monoclinic zirconium oxide (P2$_{1}$/c), germanium-on-zirconium substitution paired with a lanthanum-on-zirconium substitution, spin-1/2 center with charge 0 and roughly C1 symmetry
functional: PBEsol on HSE06 geometries
remark: a lower, rearranged state exists
net spin on all the Ge atoms: 0.00 electrons
net spin on all the La atoms: 0.01 electrons
net spin on all the O atoms: 1.01 electrons
net spin on all the Zr atoms: -0.02 electrons

tetragonal germanium oxide, ruthenium-on-germanium substitution, charge +1, spin 3/2, about D2h symmetry
functional: hybrid DFT (HSE06)
net spin on all the Ge atoms: 0.04 electrons
net spin on all the O atoms: 0.86 electrons
net spin on all the Ru atoms: 2.10 electrons

zinc-blende InP (F-43m), Ge on P's site, charge 0, spin 1/2, about C1 symmetry
functional: PBEsol on HSE06 geometries
remark: sensitive to the k-mesh
net spin on all the Ge atoms: 0.20 electrons
net spin on all the In atoms: 0.16 electrons
net spin on all the P atoms: 0.65 electrons

zinc blende Si$_{0.5}$Ge$_{0.5}$, sulfur-on-silicon substitution, quasi-T$_{d}$ defect in the ordered alloy, charge q = +1, spin state S = 1/2
functional: DD-PBE0 on HSE06 geometries
net spin on all the Ge atoms: 0.67 electrons
net spin on all the S atoms: 0.06 electrons
net spin on all the Si atoms: 0.28 electrons